Simulation summary

Within PBEsol, Y2W2S9 [P-1] is found to have a volume per atom of 21.2 Å3/atom.
intermetallic Sr4Zn [Pm-3m] was studied in WC, where its volume per atom equals 42.9 Å3/atom.
Within vdW-DF2, Ba2NF [R-3m] (+2.4% biaxial strain in the (0001) plane) is found to have a volume per atom of 25.2 Å3/atom.
Within r2SCAN+rVV10, Ta2CN [P3m1] is found to have a volume per atom of 13.4 Å3/atom.
Ca2MgNP [P4/mmm] was studied in HSE06, where its volume per atom equals 18.6 Å3/atom.
Within rVV10, Ti2WMoS2Se6 [Pmm2] (-2% isotropic strain within the (010) plane) is found to have a volume per atom of 20.7 Å3/atom.
Within r2SCAN, rubidium potassium lanthanum bromide (RbK2LaBr6) [R3] is found to have a volume per atom of 41.8 Å3/atom.
silver cadmium aluminum telluride (AgCd2AlTe4) [I-42m] (at 4.5 GPa) was studied in PBEsol, where its volume per atom equals 29.5 Å3/atom.
Pb2Te3 [R-3m] was studied in LDA, where its volume per atom equals 32.2 Å3/atom.
V3Cr2W7 [Immm] was studied in PBEsol, where its volume per atom equals 14.2 Å3/atom.
Within r2SCAN, intermetallic MgZnAl [I4mm] is found to have a volume per atom of 17.1 Å3/atom.
francium rubidium silver phosphide (FrRb2Ag3P2) [R-3m] was studied in PET-MAD-S 1.6 (machine-learned potential), where its volume per atom equals 30.3 Å3/atom.